Calculated properties

formula, symmetry, system, functional, remark, result
Hg2BeTe3, "Cmc21, no. 36", -, r2SCAN+rVV10, -, "κL along the highest-κ direction at 300 K (r2SCAN, BTE) 0.78 W/(m K)"
TiSbO4, "P-1, no. 2", -, r²SCAN, -, "κL along the highest-κ direction at 300 K (r2SCAN, BTE) 3.04 W/(m K)"
Cu2ZnSnTeSe3, "P1, no. 1", temperature: 300, r²SCAN, -, "κL along the highest-κ direction at 300 K (r2SCAN, BTE) 6.37 W/(m K); isotopically pure average lattice thermal conductivity at 300 K (r2SCAN, BTE) 6.11 W/(m K); four-phonon contribution to the total scattering rate of heat-carrying phonons at 300 K (r2SCAN) 13.2 %; Λ at κ_cum/κL = 0.5 (r2SCAN phonon BTE, 300 K) 142.2 nm; lattice thermal conductivity κa at 300 K from r2SCAN BTE calculations 6.07 W/(m K); b-axis κl at T = 300 K obtained by solving the BTE with the r²SCAN functional 5.94 W/(m K)"
CdSnAsP, "I212121, no. 24", -, r²SCAN, -, "κL along the highest-κ direction at 300 K (r2SCAN, BTE) 11.62 W/(m K)"
Sr2CaLa2Ti3O12, "P1, no. 1", -, r²SCAN, -, "κL along the highest-κ direction at 300 K (r2SCAN, BTE) 1.51 W/(m K)"
BeSiSbP, "Cc, no. 9", -, r²SCAN, -, "κL along the highest-κ direction at 300 K (r2SCAN, BTE) 50.42 W/(m K)"
wurtzite-derived Zn3WN4, -, -, r²SCAN, -, "κL along the highest-κ direction at 300 K (r2SCAN, BTE) 41.08 W/(m K)"
Sr3NpO6, "R-3, no. 148", temperature: 300, r²SCAN, without scattering by spins, "κL along the highest-κ direction at 300 K (r2SCAN, BTE) 6.39 W/(m K); isotopically pure average lattice thermal conductivity at 300 K (r2SCAN, BTE) 6.13 W/(m K); lattice thermal conductivity κa at 300 K from r2SCAN BTE calculations 6.39 W/(m K); b-axis κl at T = 300 K obtained by solving the BTE with the r²SCAN functional 6.39 W/(m K); c-axis κ_lat at 300 K from first-principles Boltzmann transport (r²SCAN) 5.61 W/(m K)"
Bi3InTa4O16, P2, temperature: 300, r²SCAN, -, "κL along the highest-κ direction at 300 K (r2SCAN, BTE) 2.53 W/(m K); isotopically pure average lattice thermal conductivity at 300 K (r2SCAN, BTE) 1.99 W/(m K); Γ_4ph/Γ_total of heat-carrying phonons at 300 K (r2SCAN, BTE) 8.7 %; Λ at κ_cum/κL = 0.5 (r2SCAN phonon BTE, 300 K) 10.3 nm; lattice thermal conductivity κa at 300 K from r2SCAN BTE calculations 1.71 W/(m K); b-axis κl at T = 300 K obtained by solving the BTE with the r²SCAN functional 1.77 W/(m K)"
In2AsP, P-4m2, -, r²SCAN, -, "κL along the highest-κ direction at 300 K (r2SCAN, BTE) 42.38 W/(m K)"
Sr2Hf3O8, "C2/m, no. 12", -, r²SCAN, -, "κL along the highest-κ direction at 300 K (r2SCAN, BTE) 8.55 W/(m K)"
BaGa2SiSe6, "P1, no. 1", -, r²SCAN, -, "κL along the highest-κ direction at 300 K (r2SCAN, BTE) 0.76 W/(m K)"
Ca6ZrSe8, "Fm-3m, no. 225", -, r²SCAN, -, "κL along the highest-κ direction at 300 K (r2SCAN, BTE) 4.08 W/(m K)"
Ca4PdO6, "R-3c, no. 167", -, r²SCAN, -, "κL along the highest-κ direction at 300 K (r2SCAN, BTE) 5.44 W/(m K)"
LaCdSbO, "P4/nmm, no. 129", -, r²SCAN, -, "κL along the highest-κ direction at 300 K (r2SCAN, BTE) 2.74 W/(m K)"
CdSiAsP, "I212121, no. 24", -, r²SCAN, -, "κL along the highest-κ direction at 300 K (r2SCAN, BTE) 9.18 W/(m K); isotopically pure average lattice thermal conductivity at 300 K (r2SCAN, BTE) 8.94 W/(m K); Γ_4ph/Γ_total of heat-carrying phonons at 300 K (r2SCAN, BTE) 11.0 %; Λ at κ_cum/κL = 0.5 (r2SCAN phonon BTE, 300 K) 304.4 nm; lattice thermal conductivity κa at 300 K from r2SCAN BTE calculations 9.18 W/(m K); b-axis κl at T = 300 K obtained by solving the BTE with the r²SCAN functional 8.82 W/(m K)"